[DFT (r2SCAN)] CaMo2O8Sr [I-4m2, tetragonal], substitutional Ta on the Mo site (Ta_Mo) (site 1 of 2), 1 out of 8: total magnetic moment per cell = 1 Bohr magnetons, maximum site-projected spin moment = 0.222 Bohr magnetons
[PBEsol+D3(BJ)] As2GaIn3N2 [Cm, monoclinic], neutral In vacancy defect (Vac_In) (next to 1 N), 48-atom supercell (remark: doubtful): total magnetic moment per cell = 0.249 Bohr magnetons, maximum site-projected spin moment = 0.071 Bohr magnetons